- NbWS₄ (P-6m2): rev-vdW-DF2 energy of formation -1.08 eV per atom